beta-Ga2O3 (C2/m), V on Ga's site, octahedral Ga site, charge +2 / r²SCAN / distance from V to O (the 5th to 6th nearest O) 2.10 Å / stretching force constant between V and O (the 5th to 6th nearest O) -0.7 eV/Å²